Eu2Pt2SiP (P-6m2) by r2SCAN+U -> energy of the trivalent state above the divalent one 0.35 eV per ion, shrinkage in volume from the divalent to the trivalent state 8.4 %
ThP2 (Pnma) by PBEsol, Reuss's bound at 300 K -> Reuss bulk modulus at 300 K by PBEsol 105 GPa
N3S4Br (P21/m) by r2SCAN+D4 -> energy above competing phases 426 meV/atom
Cs3Al2Cr4F21 (Cmcm) by r2SCAN+rVV10 -> net moment 0.00 μB per atom
KNa5O3 (C2/m) by DFT-PBE -> calculated band gap 1.55 eV
ZrIn3 (Pm-3m) by DFT-r2SCAN -> net moment 0.00 μB per atom
Lu(CN2)Cl (Cmmm) by DFT-PBE -> net moment 0.00 μB per atom
Zr2V4N3 (P-421m) by DFT-PBE -> volume 12.2 Å³ per atom
CsPb3(B3O6)(SO4)2 (P3m1) by r2SCAN+rVV10 -> calculated least direct gap 4.48 eV
Hf2Ir6B (P4/mmm) by DFT-r2SCAN -> density 19.32 g/cm³, energy above competing phases 53 meV/atom, cohesive energy 7.72 eV/atom, states at Fermi level 0.41 per eV per atom
CoMoI5 (C2/m) by r2SCAN+U+rVV10 -> density 5.46 g/cm³, energy above competing phases 14 meV/atom
LaTaON2 (Imma) by DFT-PBE -> density 9.05 g/cm³, energy above competing phases -9 meV/atom, cohesive energy 7.13 eV/atom
Li3Sn (Fm-3m) by DFT-r2SCAN -> density 3.27 g/cm³, energy above competing phases 11 meV/atom, cohesive energy 2.41 eV/atom, states at Fermi level 0.32 per eV per atom
Cs2SiP2 (Ibam) by DFT-HSE06 -> calculated band gap 2.01 eV
CsCd2Sb2 (I4/mmm) by r2SCAN+rVV10 -> energy of formation -0.35 eV per atom
MnFeGaO4 (Imma) by DFT-r2SCAN -> density 5.38 g/cm³, energy above competing phases 15 meV/atom, cohesive energy 5.07 eV/atom
C49 HfSi2 (Cmcm) by DFT-PBE -> energy of formation -0.56 eV per atom
CaUH5 (P4/mmm) by DFT-r2SCAN -> volume 10.7 Å³ per atom
LiLaO2 (P21/c) by DFT-PBE -> density 5.54 g/cm³, energy above competing phases 24 meV/atom, cohesive energy 5.83 eV/atom
CsNa2Cu3P2 (R-3m) by HSEsol -> energy of formation -0.38 eV per atom
LiAcHfO4 (P4/nmm) by DFT-r2SCAN -> density 7.96 g/cm³, cohesive energy 6.66 eV/atom
BaAu2O4 (I41/a) by r2SCAN+rVV10 -> energy of formation -1.26 eV per atom
CdBe3Te4 (I-42m) by DFT-PBE -> energy of formation -0.34 eV per atom
RbMnF4 (P21/c) by a test of r2SCAN+U's magnetic order (no splitting calculated) -> mean altermagnetic splitting in HSE06 0.000 eV